Computed values

Al-site S at the symmetric tilt grain boundary with (101) boundary plane and [010] tilt axis in θ-CuAl₂, substituting for Al 2.4 Å from the boundary plane, one solute atom per 0.92 nm² by r2SCAN (remark: not checked against measurements; a lower structure of the clean boundary exists; the solute relaxes over 1 Å off that site) → impurity segregation energy with respect to a substitutional lattice site in bulk CuAl₂ (negative if bound) -0.17 eV